DFT results

| Compound | Symmetry | Functional | Result | observed |
|---|---|---|---|---|
| BaCrTeO6 | C2 | DFT (r2SCAN) | mass per unit volume 5.16 g/cc; signed distance to the hull of all other phases (positive above) 30 meV atom⁻¹; cohesive energy 4.81 eV atom⁻¹ | - |
| Lu3Mg2GaTi2O12 | I41/acd | DFT (r2SCAN) | mass per unit volume 6.66 g/cc; signed distance to the hull of all other phases (positive above) 24 meV atom⁻¹; cohesive energy 6.45 eV atom⁻¹ | - |
| Y4Ta19Bi4Sb6O4 | P1 | r²SCAN+rVV10 | mass per unit volume 12.63 g/cc; signed distance to the hull of all other phases (positive above) 132 meV atom⁻¹; cohesive energy 6.59 eV atom⁻¹; total density of states (TDOS) at E_F 0.30 per eV per atom | - |
| Ba6Gd2O18Te3 | P-3 | DFT (r2SCAN) | mass per unit volume 6.61 g/cc; signed distance to the hull of all other phases (positive above) 18 meV atom⁻¹; cohesive energy 5.29 eV atom⁻¹ | - |
| cubic perovskite neodymium aluminate | Pm-3m | DFT (r2SCAN) | mass per unit volume 6.94 g/cc | NdAlO3 (perovskite, R-3c): density = 6.89 g/cm³ (from unit-cell volume) |
| Au2Be3Pd | P-3m1 | DFT (r2SCAN) | mass per unit volume 11.94 g/cc; cohesive energy 3.98 eV atom⁻¹; total density of states (TDOS) at E_F 0.266 per eV per atom | - |
| Al3Ru | P42/mnm | DFT (r2SCAN) | mass per unit volume 4.38 g/cc; signed distance to the hull of all other phases (positive above) 79 meV atom⁻¹; cohesive energy 4.79 eV atom⁻¹ | - |
| AsO4Sb | C2/c | r²SCAN+rVV10 | mass per unit volume 5.88 g/cc; signed distance to the hull of all other phases (positive above) 102 meV atom⁻¹; cohesive energy 4.21 eV atom⁻¹ | - |
| Co2P | Pnma | DFT (r2SCAN) | mass per unit volume 7.75 g/cc; cohesive energy 4.69 eV atom⁻¹; total density of states (TDOS) at E_F 0.254 per eV per atom | density = 7.55 g/cm³ (theoretical density) |
| BF4KXe2 | I-4 | r²SCAN+rVV10 | mass per unit volume 2.79 g/cc; signed distance to the hull of all other phases (positive above) 88 meV atom⁻¹; cohesive energy 3.74 eV atom⁻¹ | - |
| Ge2LaNiSi | I4mm | DFT (r2SCAN) | mass per unit volume 6.79 g/cc; cohesive energy 4.84 eV atom⁻¹; total density of states (TDOS) at E_F 0.221 per eV per atom | - |
| alpha-silver antimony sulfide | C2/c | r²SCAN+rVV10 | mass per unit volume 5.25 g/cc; signed distance to the hull of all other phases (positive above) -4 meV atom⁻¹; cohesive energy 3.29 eV atom⁻¹ | density = 5.25 g/cm³ (miargyrite, specific gravity of mineral) |
| Ta5Nb4Ni28 | P21/m | DFT (r2SCAN) | mass per unit volume 10.94 g/cc; signed distance to the hull of all other phases (positive above) 8 meV atom⁻¹; cohesive energy 5.59 eV atom⁻¹; total density of states (TDOS) at E_F 0.65 per eV per atom | - |
| cadmium diphosphide | Cmc21 | r²SCAN+rVV10 | mass per unit volume 4.40 g/cc; signed distance to the hull of all other phases (positive above) 106 meV atom⁻¹; cohesive energy 2.89 eV atom⁻¹ | CdP2 (α, Pna21): density = 4.19 g/cm³ (single crystal, directly measured density) |
| CuK5O4 | P212121 | r²SCAN+U | mass per unit volume 2.34 g/cc; signed distance to the hull of all other phases (positive above) 93 meV atom⁻¹ | - |
| ScBeSi | P63/mmc | r²SCAN+rVV10 | mass per unit volume 3.03 g/cc; signed distance to the hull of all other phases (positive above) -23 meV atom⁻¹; cohesive energy 4.95 eV atom⁻¹; total density of states (TDOS) at E_F 0.42 per eV per atom | - |
| Bi2La | C2/m | DFT (r2SCAN) | mass per unit volume 9.43 g/cc; signed distance to the hull of all other phases (positive above) 11 meV atom⁻¹; cohesive energy 3.70 eV atom⁻¹; total density of states (TDOS) at E_F 0.40 per eV per atom | - |
| Br4I2NbTl | P1 | r²SCAN+rVV10 | mass per unit volume 4.99 g/cc; cohesive energy 3.08 eV atom⁻¹ | - |
| PtZr2Se6 | P-31m | r²SCAN+rVV10 | mass per unit volume 6.31 g/cc; signed distance to the hull of all other phases (positive above) 89 meV atom⁻¹; cohesive energy 4.92 eV atom⁻¹ | - |
| In7S8Tl | R3m | r²SCAN+rVV10 | mass per unit volume 4.96 g/cc; signed distance to the hull of all other phases (positive above) 71 meV atom⁻¹; cohesive energy 3.48 eV atom⁻¹ | - |
| Mg7N6Si | Ibam | DFT (r2SCAN) | mass per unit volume 2.96 g/cc; signed distance to the hull of all other phases (positive above) 83 meV atom⁻¹; cohesive energy 4.21 eV atom⁻¹ | - |
| AsPt5Se3 | Pc | DFT (r2SCAN) | mass per unit volume 12.73 g/cc; signed distance to the hull of all other phases (positive above) 5 meV atom⁻¹; cohesive energy 4.69 eV atom⁻¹; total density of states (TDOS) at E_F 0.34 per eV per atom | - |
| InMgTi6 | Fm-3m | DFT-PBEsol | mass per unit volume 5.11 g/cc; signed distance to the hull of all other phases (positive above) 83 meV atom⁻¹; total density of states (TDOS) at E_F 1.09 per eV per atom | - |
| MgNaScSe2Te | R-3m | DFT (r2SCAN) | mass per unit volume 4.02 g/cc; signed distance to the hull of all other phases (positive above) 36 meV atom⁻¹; cohesive energy 3.90 eV atom⁻¹ | - |
| güggenite (Cu2MgO3) | - | r²SCAN+U+rVV10 | mass per unit volume 5.66 g/cc; signed distance to the hull of all other phases (positive above) 17 meV atom⁻¹ | - |
| HfSSe | P21/m | r²SCAN+rVV10 | mass per unit volume 6.69 g/cc; signed distance to the hull of all other phases (positive above) 2 meV atom⁻¹; cohesive energy 5.83 eV atom⁻¹ | - |
| Cs3CuO3 | P-1 | DFT (r2SCAN) | mass per unit volume 5.31 g/cc; signed distance to the hull of all other phases (positive above) 10 meV atom⁻¹; cohesive energy 3.22 eV atom⁻¹ | - |
| Cs4SnTe4 | P-43n | r²SCAN+rVV10 | mass per unit volume 4.25 g/cc; signed distance to the hull of all other phases (positive above) 6 meV atom⁻¹; cohesive energy 2.92 eV atom⁻¹ | - |
| Cd3PbRh4 | Im-3m | DFT-PBEsol | mass per unit volume 12.17 g/cc; total density of states (TDOS) at E_F 0.43 per eV per atom | - |
| InAsSe3 | R3m | r²SCAN+rVV10 | mass per unit volume 5.85 g/cc; signed distance to the hull of all other phases (positive above) 27 meV atom⁻¹; cohesive energy 3.14 eV atom⁻¹ | - |
| Cu6BeAl | Fm-3m | DFT (r2SCAN) | mass per unit volume 7.58 g/cc; signed distance to the hull of all other phases (positive above) 46 meV atom⁻¹; cohesive energy 3.93 eV atom⁻¹; total density of states (TDOS) at E_F 0.32 per eV per atom | - |
| ordered AuSbTe0.5Se0.5 | Cc | r²SCAN+rVV10 | mass per unit volume 8.98 g/cc; cohesive energy 3.17 eV atom⁻¹ | - |